{"formula": "Al3Ga4As7", "sg": "Cm", "case": "+2.4% biaxial strain in the (100) plane", "xc": "GFN1-xTB (tight binding)", "strain energy per atom [meV atom⁻¹]": 9.106, "mean biaxial stress (tension positive) [GPa]": 2.553}
{"formula": "Mo2ScCsO8", "sg": "P-3m1", "case": "-1% uniaxial strain along [1-100]", "xc": "r2SCAN", "average volume per atom [Å3/atom]": 20}